Simulation summary

gadolinium gallium oxide (Gd3Ga5O12) in Ia-3d, No. 230, interstitial Se by r2SCAN → partial atomic volume of a single added Se atom 28.3 Å^3, M_tot(host cell + one Se atom) − M_tot(host cell) 0.00 Bohr magnetons
Cs-Na-Au compound Cs3NaAu3 in C2/m, No. 12 by r2SCAN → magnetic moment 0.00 μB/atom
Sc-Ir-In compound Sc3Ir2In3 in P-62m, No. 189 by r2SCAN → compression modulus 110 GPa
lithium yttrium telluride (LiY3Te4) in I4/mmm, No. 139, (100) face by r2SCAN → ΔE_ads of undissociated NH3 at the r²SCAN level -1.02 eV
La3GdO6 in Ia-3 by r2SCAN → compression modulus 122 GPa
TiSiO4 in F-43m, No. 216, interstitial B by r2SCAN (remark: for that concentration alone) → single-atom boron binding energy in the host -2.59 eV
Ag16Zn8Sn7VTe8S24 in Cm, No. 8, (110) face by r2SCAN+rVV10 (remark: may be polar) → γ_surf 0.60 J/m²
Bi4Cu3V2O14 in P-1, (122) surface by r2SCAN+U → γ_surf 0.65 J/m²